Calculated properties

rev-vdW-DF2 predicts that Ni(EtCp) adsorbed on Al-terminated NiAl(100) has a shortest Ni–Al bond length between adsorbate and surface of 2.45 Å, a shortest bond from adsorbate Ni to surface Ni of 2.76 Å, a length of the longest C-C bond within the adsorbed species of 1.53 Å and a longest intra-adsorbate Ni-C bond length of 2.17 Å.